Calculated properties

Calculations on one Ta atom on suspended single-layer 1H-MoSe2 with two adjacent Se2 double vacancies, each an empty column (adsorption minimum, periodically repeated 77-atom sheet) with HSE06+rVV10 on r²SCAN+rVV10 geometries yield a highest occupied eigenvalue aligned to the electrostatic vacuum potential on the atom's side of -5.46 eV and a bottom empty electronic level, measured from the vacuum level on the side where the atom sits of -4.56 eV.

Calculations on isolated In atom on free-standing monolayer 1H-MoS2 stretched biaxially by 2%, with two closest-spaced S vacancies on opposite faces (adsorption minimum, periodically repeated 79-atom sheet) with r²SCAN+rVV10 yield a highest occupied eigenvalue aligned to the electrostatic vacuum potential on the atom's side of -5.36 eV and a bottom empty electronic level, measured from the vacuum level on the side where the atom sits of -4.75 eV.

With r²SCAN+rVV10, we obtain for one Zn atom on free-standing monolayer 1H-MoTe2 with two Te vacancies, one in each face and as close as they can be (where it lands, in a periodic sheet of 61 atoms) a highest occupied eigenvalue aligned to the electrostatic vacuum potential on the atom's side of -4.79 eV and a bottom empty electronic level, measured from the vacuum level on the side where the atom sits of -4.22 eV.

Calculations on Pb adatom on free-standing 1L 1H-MoS2 with one top-face S atom exchanged for O (where the adatom comes to rest from above, 2D periodic sheet model with 81 atoms) with r²SCAN+rVV10 yield a highest occupied eigenvalue aligned to the electrostatic vacuum potential on the atom's side of -4.36 eV and a bottom empty electronic level, measured from the vacuum level on the side where the atom sits of -4.22 eV.